DFT results

Formula  Symmetry  Functional  Result
monoclinic Sc2Co2Ca5O12  C2  r2SCAN+U shifted to the HSE06 gap  refractive index (589 nm, 28° from c) 2.13; refractive index n along [010] at λ = 589 nm 2.20; refractive index at 589 nm for light polarized at 33° to a 2.34
orthorhombic Au2Pd5Y  Pbam  r2SCAN  L* 79; a* value 3; CIE b* 5; chroma in the CIE L*a*b* colour space 5
trigonal ScPbCsCl6  P312  r2SCAN+rVV10  computed minimum vertical band gap in the presence of SOC 3.80 eV
tetragonal ThNAt  P4/nmm  r2SCAN+rVV10 shifted to the HSE06 gap  n⊥c (λ = 589 nm) 2.64; real part of the refractive index for E ∥ c at 589 nm 2.50